| Formula | Space group | Method | Result |
|---|---|---|---|
| A15 Ti3Ir | - | DFT-r2SCAN | width of the spectral range with hyperbolic behavior 0.00 eV; chroma C* 9; L* colour parameter 84; a* -1; b* 9; smallest principal plasma frequency ħω_p 3.26 eV |
| ScTiRu2 | Fm-3m | DFT-r2SCAN | width of the spectral range with hyperbolic behavior 0.00 eV; chroma C* 2; L* colour parameter 78; a* 2; b* 0.0; smallest principal plasma frequency ħω_p 6.22 eV |
| Ba4InO | Cmcm | DFT-r2SCAN | width of the spectral range with hyperbolic behavior 0.00 eV; chroma C* 7; L* colour parameter 71; a* 1; b* 6; solar absorptance of a flat surface 53 % |
| ε-Cu15Si4 | - | DFT-r2SCAN | width of the spectral range with hyperbolic behavior 0.00 eV; chroma C* 1; L* colour parameter 78.8; a* 1; b* 0.0; smallest principal plasma frequency ħω_p 4.22 eV |
| BaAlGeF | P4/nmm | r²SCAN+rVV10 | width of the spectral range with hyperbolic behavior 0.14 eV; chroma C* 14; L* colour parameter 65; a* 2; b* -14; solar absorptance of a flat surface 68 % |
| La3TeS2 | P-3m1 | r²SCAN+rVV10 | width of the spectral range with hyperbolic behavior 0.00 eV; chroma C* 27; L* colour parameter 53; a* 26; b* 9.4; smallest principal plasma frequency ħω_p 3.70 eV |
| ErCu4Cd | F-43m | DFT-r2SCAN | width of the spectral range with hyperbolic behavior 0.00 eV; chroma C* 11; L* colour parameter 85; a* 0.00; b* 11; smallest principal plasma frequency ħω_p 4.80 eV |
| Y4SiTe3 | Cmmm | DFT-r2SCAN | width of the spectral range with hyperbolic behavior 0.00 eV; chroma C* 7; L* colour parameter 63; a* -2; b* 6; smallest principal plasma frequency ħω_p 3.22 eV |